{"formula": "Fe3Sb4O6F6", "sg": "R3m", "xc": "r2SCAN+U", "density [g/cm³]": 5.04}